First-principles data

Zr2Be2Pb (P4/mbm, tetragonal), (0 0 1) surface plane by r²SCAN -> surface energy σ 1.9 J m⁻²
Sr3Ga2O6 (I4/mmm, tetragonal) by evGW0 -> calculated VBM–CBM gap 3.6 eV
Li3Fe2F7 (C2/c, monoclinic) by r2SCAN+U -> largest atomic magnetic moment 3.41 Bohr magnetons, spontaneous magnetization 0.00 T, min(E_non-FM) − EFM -9 meV per magnetic atom
Ag16Al15BTe8Se24 (P1, triclinic) by HSEsol -> V/N 25 A^3/atom
Sr4Sn3O10 (I4/mmm, tetragonal) by r²SCAN -> calculated density 6.06 g/cc, energy relative to the most stable decomposition products 20 meV atom⁻¹, E_coh 5.20 eV atom⁻¹
SrTi5O11 (P2_1/c, monoclinic), (0 1 1) surface plane by r²SCAN -> VBM depth below vacuum 7.3 eV
AgSe2 (Pa-3, cubic) by r²SCAN -> E_f -0.1 eV atom⁻¹
LiMgAlF6 (P321, trigonal) by r²SCAN -> calculated density 3.19 g/cc, energy relative to the most stable decomposition products -12 meV atom⁻¹, E_coh 5.08 eV atom⁻¹
LaCoAl3Si (Pmma, orthorhombic) by r²SCAN (remark: the magnetic order is undecided) -> net magnetic moment μ 0.1 μB/atom
wolframite-type GaTaO4 (P2/c) by r²SCAN -> net magnetic moment μ 0.0 μB/atom
14H-carborundum, point defect Li_i by a hydrogen-like model (on r2SCAN's band mass) (remark: a hydrogen-like estimate) -> EC − ED 0.07 eV, depth of the defect's deepest level from the nearer band edge 0.07 eV
Cs2NaAsBr6 (Fm-3m) by r2SCAN+rVV10 -> incompressibility 22 GPa
carbon dioxide (CO2) (Pa-3, cubic) by CCSD(T) on pairs of molecules (with Hartree-Fock, MP2 and D4 for the rest) -> E_latt from CCSD(T) 28.8 kJ mol⁻¹
Ni7Ge (Fm-3m), (331) surface by r²SCAN -> surface energy σ 2.2 J m⁻²
Fe2Co3Ga (P-3m1), (11-20) surface by RPBE -> surface energy σ 1.9 J m⁻²
Hf10Ga3Sb3 (Fmm2, orthorhombic), (0 1 0) surface plane by r²SCAN -> surface energy σ 1.7 J m⁻²
keithconnite (Pd20Te7) by r²SCAN -> E_f -0.3 eV atom⁻¹
magnesium tetraphosphide (MgP4) (P2_1/c, monoclinic) by DD-r2SCANH -> smallest vertical gap relative to the band gap Eg, both from DD-r2SCANH 0.13 eV
ZnHfO3 (R-3c, rhombohedral) by HSE -> calculated smallest direct gap 5.28 eV
AgMg2AlTe4 (I-42m, tetragonal) by r2SCAN+rVV10 -> incompressibility 43 GPa
TiCdAl2 (P4/mmm) by r²SCAN -> E_f -0.3 eV atom⁻¹
CdZn15Al16O16N16 (Cm) by r2SCANh -> net magnetic moment μ 0.0 μB/atom
Zr12Cu12O4S (F-43m), no spin by r²SCAN -> calculated density 7.58 g/cc, E_coh 5.38 eV atom⁻¹, DOS(EF) 0.815 per eV per atom
LuTa3O9 (P21/m) by HSE -> calculated VBM–CBM gap 5.0 eV